First-principles data

[SevenNet-l3i5 (machine-learned potential)] In2Al3N4Sb [R3m] (remark: doubtful: it relaxed to a cell whose proportions differ from the given one's by over 8%): c44 = 26.60 GPa, Hill-averaged Poisson ratio = 0.327, longitudinal sound speed in the polycrystalline material = 5.258 km/s, v_t (polycrystal) = 2.664 km/s, elastic-constant Debye temperature T_D = 357.5 K
[MACE-MPA-0 (machine-learned potential)] tetragonal Zr4RhIn [P4/mmm]: c44 = 66.82 GPa, Hill-averaged Poisson ratio = 0.346, longitudinal sound speed in the polycrystalline material = 4.876 km/s, v_t (polycrystal) = 2.366 km/s, elastic-constant Debye temperature T_D = 286.9 K
[SevenNet-l3i5 (machine-learned potential)] tetragonal LaPdAs [I41md]: c44 = 9.38 GPa, Hill-averaged Poisson ratio = 0.404, longitudinal sound speed in the polycrystalline material = 3.859 km/s, v_t (polycrystal) = 1.546 km/s, elastic-constant Debye temperature T_D = 183.0 K
[DFT (PBEsol)] trigonal Al3B3P4As2 [P3m1]: c44 = 51.20 GPa, Hill-averaged Poisson ratio = 0.241, empirically estimated Vickers hardness = 9.691 GPa, longitudinal sound speed in the polycrystalline material = 7.627 km/s, v_t (polycrystal) = 4.454 km/s, elastic-constant Debye temperature T_D = 577.0 K
[PET-OMat-S (machine-learned potential)] hexagonal La2Cu2GeAl [P-6m2]: c44 = 25.13 GPa, Hill-averaged Poisson ratio = 0.348, longitudinal sound speed in the polycrystalline material = 3.967 km/s, v_t (polycrystal) = 1.917 km/s, elastic-constant Debye temperature T_D = 226.0 K
[PET-MAD-S 1.6 (machine-learned potential)] hexagonal LiGaSi [P63/mmc]: c44 = 6.72 GPa, Hill-averaged Poisson ratio = 0.285, longitudinal sound speed in the polycrystalline material = 4.971 km/s, v_t (polycrystal) = 2.726 km/s, elastic-constant Debye temperature T_D = 339.6 K
[PET-MAD-S 1.6 (machine-learned potential)] rhombohedral Ga2AlBSb4 [R3m]: c44 = 32.39 GPa, Hill-averaged Poisson ratio = 0.245, empirically estimated Vickers hardness = 5.287 GPa, longitudinal sound speed in the polycrystalline material = 4.438 km/s, v_t (polycrystal) = 2.579 km/s, elastic-constant Debye temperature T_D = 286.9 K
[PET-OMat-S (machine-learned potential)] tetragonal TiNbMoGe [P4mm]: c44 = 61.16 GPa, Hill-averaged Poisson ratio = 0.328, longitudinal sound speed in the polycrystalline material = 5.607 km/s, v_t (polycrystal) = 2.838 km/s, elastic-constant Debye temperature T_D = 373.6 K